Computed values

half-Heusler AsIrTi; HSE06 hybrid DFT; computed band gap 1.55 eV